MACE-MPA-0 (machine-learned potential) gives neutral V(Ir) (site 4 of 5) in ordered Hf0.75Ti0.25Ir3 (P4/mmm) (32-atom supercell, referenced to the pure elements) a formation energy of 2.5 eV.